DFT results

| crystal | system | theory | remark | result |
|---|---|---|---|---|
| TiI4 adsorbed on bare monoclinic HfO2(-111) | coverage 0.76 per nm², intact | r2SCAN+rVV10 | not checked against measurements; at best metastable, as a reacted form is lower in r2SCAN+rVV10 | adsorption energy (negative if bound) -3.23 eV |
| OH on the (0001) surface of low quartz, α-SiO2, with 9.7 F per nm² | molecularly adsorbed at 0.70 per nm² | HSE06-D3//r2SCAN+rVV10 | not checked against measurements | adsorption energy (negative if bound) -0.19 eV |
| SiMe4 adsorbed on 4H-SiC(0001), with one H on each top Si atom | molecularly adsorbed at 1.02 per nm² | rev-vdW-DF2//r2SCAN+rVV10 | not checked against measurements | adsorption energy (negative if bound) -0.27 eV |
| SiH4 adsorbed at 2.4 (CH3)3CN nm⁻² precoverage on the Si-terminated tetragonal MoSi2(112) surface | 1.65 nm² surface supercell | rev-vdW-DF2 | this method missed its lab check on clean surfaces | adsorption energy E_ads (negative = bound) -0.27 eV |
| MgCp2 adsorbed on bare GaN(10-10) | molecularly adsorbed at 1.01 per nm² | ωB97M-V//r2SCAN+rVV10 | not checked against measurements; partly dissociated, with a bond stretched by over 18% | adsorption energy (negative if bound) -3.15 eV |
| RhCl(CO)2 adsorbed on Si-terminated MnP-type RhSi(011) (axes b < a < c) precovered with 7.6 CH3 per nm² | 1.58 nm² surface supercell | optB88-vdW//rev-vdW-DF2 | the same calculation in rev-vdW-DF2 missed its lab check on clean surfaces; the surface itself rearranges; the layer rearranges into a higher form than its reference, and a lower one may exist; the search may have missed a lower arrangement of the layer | adsorption energy E_ads (negative = bound) -1.85 eV |
| NiCp(NO) adsorbed on Ni-terminated δ-Ni2Si(100) (axes b < a < c) precovered with 4.8 I per nm² | 1.05 nm² surface supercell | r2SCAN+rVV10//rev-vdW-DF2 | the same calculation in rev-vdW-DF2 missed its lab check on clean surfaces | adsorption energy E_ads (negative = bound) -1.79 eV |
| CH3NCH2* on Co/Si-terminated CoSi(100) with Si* preadsorbed at 12.8 nm⁻² | 1.17 nm² surface supercell | r2SCAN+rVV10//rev-vdW-DF2 | the same calculation in rev-vdW-DF2 missed its lab check on clean surfaces; the slab's lower magnetic state isn't used | adsorption energy E_ads (negative = bound) -2.01 eV; shift in adsorption energy vs. the clean surface (positive if weaker) 0.11 eV |
| CH3OH* on I-precovered Mo(321), 5.4 I nm⁻² | 1.11 nm² surface supercell | r2SCAN+rVV10//rev-vdW-DF2 | the same calculation in rev-vdW-DF2 missed its lab check on clean surfaces | adsorption energy E_ads (negative = bound) -0.60 eV; shift in adsorption energy vs. the clean surface (positive if weaker) 0.60 eV |
| W(CO)6 on clean Ti(0001) | molecularly adsorbed at 0.84 per nm² | vdW-DF2 | the same calculation in r2SCAN+rVV10 missed its lab check | adsorption energy (negative if bound) -8.10 eV |
| graphite(0001) with adsorbed WF6 | molecularly adsorbed at 0.77 per nm² | r2SCAN+rVV10 | not checked against measurements | adsorption energy (negative if bound) -0.39 eV |
| chd adsorbed on Ir(111) precovered with 1.9 (MeCp) per nm² | 1.61 nm² cell, chd: 1,3-cyclohexadiene | r2SCAN+rVV10//rev-vdW-DF2 | the same calculation in rev-vdW-DF2 missed its lab check on clean surfaces | adsorption energy E_ads (negative = bound) -2.58 eV |